Simulation summary

Ni$_{2}$PtSc (P4/mmm, no. 123) (at p = 10 GPa) was studied in MACE-MPA-0 (machine-learned potential), where its lowest zone-center optical phonon frequency (negative if imaginary) equals 141.9 cm^-1.